Calculated properties

With r2SCAN+rVV10, we obtain for a C atom (in a molecule with no bond to the surface; bonded to 3 H and O) of intact adsorbed SiMe3(OMe) on hydroxylated α-Al2O3(0001) termination with 15.3 μ-OH/nm² (0.73 nm⁻² coverage) a min. C-H bond distance of 1.09 Å, a maximum C–H bond length of 1.10 Å, a length of the C–O bond of 1.43 Å and a height z (z = 0 at the top heavy atom of the adsorbate-free surface) of 2.9 Å.
Calculations on a C atom (in C5H15N2Sn; bonded to 3 H and N; one of 4 alike) of the adsorbed product of the step O-H* + SnMe(NMe2)3 → O-SnMe(NMe2)2* + HNMe2 on hydroxylated wurtzite ZnO(0001), with 5.6 bridging OH per nm² (coverage 0.92 per nm²) with r2SCAN+rVV10 (remark: the slab has an unscreened polarization field; the product may have lower forms) yield a min. C-H bond distance of 1.09 Å, a maximum C–H bond length of 1.11 Å, a length of the C–N bond of 1.45 Å and a height z (z = 0 at the top heavy atom of the adsorbate-free surface) of 3.9 Å.
Calculations on a C atom (in C2H5; bonded to 3 H and C; one of 2 alike) of reacted AlEt3 (split into C2H5Al (on Pt) and 2 × C2H5 (on Pt)) on pristine platinum (111) substrate (0.94 nm⁻² coverage) with r2SCAN+rVV10 (remark: other products may be lower) yield a min. C-H bond distance of 1.09 Å, a maximum C–H bond length of 1.10 Å, a C-C bond distance of 1.51 Å and a height z (z = 0 at the top heavy atom of the adsorbate-free surface) of 2.9 Å.
Calculations on a C atom (in C12H29N3Ta; bonded to 2 H, N and C; one of 4 alike) of the adsorbed product of the step O-H* + Ta(NtBu)(NEt2)3 → O-Ta(NtBu)(NEt2)2* + HNEt2 on hydroxylated monoclinic ZrO2(-111) surface (4.5 bridging OH/nm²) (0.75 nm⁻² coverage) with r2SCAN+rVV10 (remark: the product may have lower forms) yield a min. C-H bond distance of 1.09 Å, a maximum C–H bond length of 1.10 Å, a length of the C–N bond of 1.47 Å, a C-C bond distance of 1.53 Å and a height z (z = 0 at the top heavy atom of the adsorbate-free surface) of 1.7 Å.
Calculations on a C atom (bonded to 3 H and N; C-N 1.45 Å) of intact adsorbed AlH3(NMe3) on Ir(111) surface with a 1/4 ML (2×2) oxygen overlayer in fcc hollow sites (0.98 nm⁻² coverage) with r2SCAN+rVV10 (remark: at best metastable, as a reacted form is lower) yield a min. C-H bond distance of 1.09 Å, a maximum C–H bond length of 1.14 Å and a height z (z = 0 at the top heavy atom of the adsorbate-free surface) of 1.8 Å.
Calculations on a C atom (bonded to 3 H and Si, and to Si of the surface) of intact adsorbed SiMe4 on β-Si3N4 (0001) surface without adsorbates (0.67 nm⁻² coverage) with r2SCAN+rVV10 (remark: the surface is metastable, as it has a lower form; at best metastable, as a reacted form is lower) yield a min. C-H bond distance of 1.09 Å, a maximum C–H bond length of 1.12 Å, a length of the C–Si bond of 1.98 Å, a C–Si bond length to the surface of 2.01 Å and a height z (z = 0 at the top heavy atom of the adsorbate-free surface) of 1.4 Å.
Calculations on a C atom (in C6H18N3Ti; bonded to 3 H and N; one of 6 alike) of the adsorbed product of the step Ge-H* + Ti(NMe2)4 → Ge-Ti(NMe2)3* + HNMe2 on H-terminated Ge(100)-(2×1) (one H per dimer atom) (0.78 nm⁻² coverage) with r2SCAN+rVV10 (remark: the product may have lower forms) yield a min. C-H bond distance of 1.09 Å, a maximum C–H bond length of 1.10 Å, a length of the C–N bond of 1.44 Å and a height z (z = 0 at the top heavy atom of the adsorbate-free surface) of 4.8 Å.
With r2SCAN+rVV10, we obtain for a C atom (bonded to 3 H and B, and to Hf of the surface) of intact adsorbed BMe3 on surface-hydroxylated m-HfO2(-111) (2.3 OH_t and 2.3 OH_br per nm²) (0.76 nm⁻² coverage) a min. C-H bond distance of 1.09 Å, a maximum C–H bond length of 1.11 Å, a length of the C–B bond of 1.62 Å, a C–Hf bond length to the surface of 2.90 Å and a height z (z = 0 at the top heavy atom of the adsorbate-free surface) of 0.9 Å.
Calculations on a C atom (in C2H6AlO; bonded to 3 H and Al) of the adsorbed product of the step O-AlMe2* + N2O → O-AlMe(OMe)* + N2 (earlier: AlMe3 monomer binds at O-H and loses Me as CH4) on silanol-terminated SiO2 (α-cristobalite, (101) face) with 4.9 single ≡Si–OH sites per nm² (0.61 nm⁻² coverage) with r2SCAN+rVV10 (remark: the product may have lower forms) yield a min. C-H bond distance of 1.09 Å, a maximum C–H bond length of 1.10 Å, a length of the C–Al bond of 1.94 Å and a height z (z = 0 at the top heavy atom of the adsorbate-free surface) of 2.3 Å.
Calculations on a C atom (in C4H13N2Si; bonded to 3 H and N; one of 4 alike) of the adsorbed product of the step N-H* + SiH(NMe2)3 → N-SiH(NMe2)2* + HNMe2 on (111)-oriented TiN with one NH on every N site of the next growth layer (1.08 nm⁻² coverage) with r2SCAN+rVV10 (remark: an idealized termination; the product may have lower forms) yield a min. C-H bond distance of 1.09 Å, a maximum C–H bond length of 1.10 Å, a length of the C–N bond of 1.45 Å and a height z (z = 0 at the top heavy atom of the adsorbate-free surface) of 3.2 Å.
Calculations on a C atom (bonded to 3 H and N; one of 4 alike) of intact adsorbed SiMe2(NMe2)2 on bare InP(110) (coverage 0.68 per nm²) with r2SCAN+rVV10 yield a min. C-H bond distance of 1.09 Å, a maximum C–H bond length of 1.10 Å, a length of the C–N bond of 1.45 Å and a height z (z = 0 at the top heavy atom of the adsorbate-free surface) of 3.7 Å.
With r2SCAN+rVV10, we obtain for a C atom (bonded to 3 H and C) of intact adsorbed BuPO3H2 on pristine molybdenum (110) substrate (0.65 nm⁻² coverage) a min. C-H bond distance of 1.09 Å, a maximum C–H bond length of 1.10 Å, a C-C bond distance of 1.52 Å and a height z (z = 0 at the top heavy atom of the adsorbate-free surface) of 3.7 Å.
With r2SCAN+rVV10, we obtain for a C atom (in C3H9Si; bonded to 3 H and Si; one of 3 alike) of reacted SiHMe3 (split into C3H9Si (on O) and H (on La)) on clean hexagonal La2O3(0001) (0.83 nm⁻² coverage) (remark: other products may be lower) a min. C-H bond distance of 1.09 Å, a maximum C–H bond length of 1.10 Å, a length of the C–Si bond of 1.87 Å and a height z (z = 0 at the top heavy atom of the adsorbate-free surface) of 2.8 Å.
Calculations on a C atom (bonded to 3 H and Al; one of 3 alike) of intact adsorbed AlMe3 on surface-hydroxylated anatase TiO2(001) (4.7 OH_t/nm²) (0.78 nm⁻² coverage) with r2SCAN+rVV10 (remark: the real surface's full reconstruction is left out; at best metastable, as a reacted form is lower) yield a min. C-H bond distance of 1.09 Å, a maximum C–H bond length of 1.10 Å, a length of the C–Al bond of 1.99 Å and a height z (z = 0 at the top heavy atom of the adsorbate-free surface) of 1.9 Å.
With r2SCAN+rVV10, we obtain for a C atom (in C6H8Ru; bonded to 2 H and 2 C; one of 2 alike) of reacted (benzene)(1,3-cyclohexadiene)ruthenium (split into C6H8Ru (on O and Ru) and C6H6 (with no bond to the surface)) on O(2×2)/Ru(0001) surface with hcp-site O at 1/4 ML coverage (0.99 nm⁻² coverage) (remark: other products may be lower) a min. C-H bond distance of 1.09 Å, a maximum C–H bond length of 1.10 Å, a shortest C-C bond distance of 1.51 Å, a maximum C–C bond length of 1.54 Å and a height z (z = 0 at the top heavy atom of the adsorbate-free surface) of 3.5 Å.